Simulation summary

DFT-r2SCAN gives a sheet of Ga2SeS (remark: doubtful) an ionization potential of 6.40 eV.